RbKSiS3 (space group C2/m); r2SCAN+rVV10; hole mass m_h at 16 degrees from [101] 3.9 m_e; hole effective mass along the b axis 4.0 m_e; hole mass m_h at 6 degrees from [10−1] 6.1 m_e
K2TlAgBr5 (space group Cmc21); r2SCAN+rVV10; magnetic moment 0.00 μB/atom